Formula; Symmetry; System; Theory; Remark; Axial hyperfine parameter b of ⁹¹Zr (defined by A∥ = a + 2b) [MHz]
monoclinic ZrO2; P2_1/c; Ti–Ca defect pair (Ti_Zr–Ca_Zr), charge -1, spin 1/2, about C1 symmetry, nucleus: Zr with 7 O at 2.05 to 2.22 Å, 2.2 Å from the atom with the most spin; r2SCAN on HSE06 geometries; "this charge is never the stable one; the isotropic part lacks core polarization; in a test radical the isotropic part was over 25% off the all-electron value"; 0.37